ωB97M-V/SMD//B3LYP-D4 with no outer waters predicts that aqueous [Ta(C2H4NO2)(OH)4] (distorted octahedral, singlet, ligand bound by 1 O on N and 1 carbonyl O, protonated at amide N; ligand, in any protonation state: acetohydroxamate) has an intrinsic atomic orbital charge on Ta of 1.98 e, an intrinsic atomic orbital charge on the acetohydroxamate ligand of -0.34 e, a mean intrinsic atomic orbital charge per hydroxide ligand of -0.41 e and an intrinsic atomic orbital charge on the most positive H of 0.424 e.
ωB97M-V/SMD//B3LYP-D4 with no outer waters gives [TaF3(OH)2(H2O)] in water (octahedral, S = 0) an intrinsic atomic orbital charge on Ta of 2.12 e, a mean intrinsic atomic orbital charge per F ligand of -0.55 e, a mean intrinsic atomic orbital charge per hydroxide ligand of -0.35 e, an intrinsic atomic orbital charge on the water ligand of 0.22 e and an intrinsic atomic orbital charge on the most positive H of 0.453 e.
ωB97M-V/SMD//B3LYP-D4 with no outer waters gives [Ta(H3SiO4)(OH)4(H2O)] in water (distorted octahedral, singlet, ligand bound by 1 O, protonated at O ×3; ligand, in any protonation state: silicate) an intrinsic atomic orbital charge on Ta of 2.01 e, an intrinsic atomic orbital charge on the H3SiO4 ligand of -0.50 e, an intrinsic atomic orbital charge on the water ligand of 0.12 e, a mean intrinsic atomic orbital charge per hydroxide ligand of -0.41 e and an intrinsic atomic orbital charge on the most positive H of 0.433 e.
ωB97M-V/SMD//B3LYP-D4 with no outer waters gives [Ta(C2H6O7P2)(OH)3(H2O)] in water (octahedral, singlet, ligand bound by 2 phosphoryl O, protonated at alcohol O and phosphoryl O ×2; ligand, in any protonation state: 1-hydroxyethane-1,1-diphosphonate) an intrinsic atomic orbital charge on Ta of 2.00 e, an intrinsic atomic orbital charge on the 1-hydroxyethane-1,1-diphosphonate ligand of -1.14 e, a mean intrinsic atomic orbital charge per hydroxide ligand of -0.33 e, an intrinsic atomic orbital charge on the water ligand of 0.14 e and an intrinsic atomic orbital charge on the most positive H of 0.440 e.
ωB97M-V/SMD//B3LYP-D4 with no outer waters gives [TaBr(OH)4(H2O)] in water (singlet state, distorted octahedral geometry) an intrinsic atomic orbital charge on Ta of 1.89 e, an intrinsic atomic orbital charge on the Br ligand of -0.62 e, a mean intrinsic atomic orbital charge per hydroxide ligand of -0.36 e, an intrinsic atomic orbital charge on the water ligand of 0.17 e and an intrinsic atomic orbital charge on the most positive H of 0.441 e.
ωB97M-V/SMD//B3LYP-D4 with no outer waters predicts that [Ta(C6H5O)(OH)4(H2O)] in water (octahedral, singlet, ligand bound by 1 phenolic O; ligand, in any protonation state: phenolate) has an intrinsic atomic orbital charge on Ta of 1.98 e, an intrinsic atomic orbital charge on the phenolate ligand of -0.50 e, a mean intrinsic atomic orbital charge per hydroxide ligand of -0.41 e, an intrinsic atomic orbital charge on the water ligand of 0.17 e and an intrinsic atomic orbital charge on the most positive H of 0.437 e.
ωB97M-V/SMD//B3LYP-D4 with no outer waters gives [TaO(C4H5O4)(OH)2(H2O)2] in water (distorted octahedral, singlet, ligand bound by 1 carboxyl O, protonated at carboxyl O; ligand, in any protonation state: succinate) an intrinsic atomic orbital charge on Ta of 1.90 e, an intrinsic atomic orbital charge on the succinate ligand of -0.48 e, a mean intrinsic atomic orbital charge per hydroxide ligand of -0.42 e, an intrinsic atomic orbital charge on the oxo ligand of -0.78 e, a mean intrinsic atomic orbital charge per water ligand of 0.11 e and an intrinsic atomic orbital charge on the most positive H of 0.437 e.
ωB97M-V/SMD//B3LYP-D4 with no outer waters predicts that [TaF4(OH)2]⁻(aq) (octahedral, S = 0) has an intrinsic atomic orbital charge on Ta of 2.14 e, a mean intrinsic atomic orbital charge per F ligand of -0.58 e, a mean intrinsic atomic orbital charge per hydroxide ligand of -0.41 e and an intrinsic atomic orbital charge on the most positive H of 0.416 e.
ωB97M-V/SMD//B3LYP-D4 with no outer waters predicts that [Ta(HPO4)(OH)3(H2O)2] in water (distorted octahedral, singlet, ligand bound by 1 phosphoryl O, protonated at phosphoryl O; ligand, in any protonation state: phosphate) has an intrinsic atomic orbital charge on Ta of 2.02 e, an intrinsic atomic orbital charge on the HPO4 ligand of -1.29 e, a mean intrinsic atomic orbital charge per hydroxide ligand of -0.34 e, a mean intrinsic atomic orbital charge per water ligand of 0.14 e and an intrinsic atomic orbital charge on the most positive H of 0.442 e.
ωB97M-V/SMD//B3LYP-D4 with no outer waters predicts that aqueous [Ta(C4H4O6)(OH)3(H2O)] (distorted octahedral, singlet, ligand bound by 1 alcohol O and 1 carboxyl O, protonated at alcohol O and carboxyl O; ligand, in any protonation state: L-tartrate) has an intrinsic atomic orbital charge on Ta of 2.00 e, an intrinsic atomic orbital charge on the L-tartrate ligand of -1.03 e, a mean intrinsic atomic orbital charge per hydroxide ligand of -0.37 e, an intrinsic atomic orbital charge on the water ligand of 0.13 e and an intrinsic atomic orbital charge on the most positive H of 0.436 e.
ωB97M-V/SMD//B3LYP-D4 with no outer waters predicts that [Ta(C3H2O4)(OH)3(H2O)] in water (distorted octahedral, singlet, ligand bound by 2 carboxyl O; ligand, in any protonation state: malonate) has an intrinsic atomic orbital charge on Ta of 2.01 e, an intrinsic atomic orbital charge on the malonate ligand of -1.18 e, an intrinsic atomic orbital charge on the water ligand of 0.19 e, a mean intrinsic atomic orbital charge per hydroxide ligand of -0.34 e and an intrinsic atomic orbital charge on the most positive H of 0.445 e.
ωB97M-V/SMD//B3LYP-D4 with no outer waters predicts that aqueous [Ta(C5HF6O2)(OH)4] (distorted octahedral, singlet, ligand bound by 2 carbonyl O; ligand, in any protonation state: hexafluoroacetylacetonate) has an intrinsic atomic orbital charge on Ta of 1.99 e, an intrinsic atomic orbital charge on the hexafluoroacetylacetonate ligand of -0.52 e, a mean intrinsic atomic orbital charge per hydroxide ligand of -0.37 e and an intrinsic atomic orbital charge on the most positive H of 0.423 e.
ωB97M-V/SMD//B3LYP-D4 with no outer waters gives [Ta(OH)4(H2O)2]+ in aqueous media (singlet state, distorted octahedral geometry) an intrinsic atomic orbital charge on Ta of 2.01 e, a mean intrinsic atomic orbital charge per hydroxide ligand of -0.35 e, a mean intrinsic atomic orbital charge per water ligand of 0.20 e and an intrinsic atomic orbital charge on the most positive H of 0.447 e.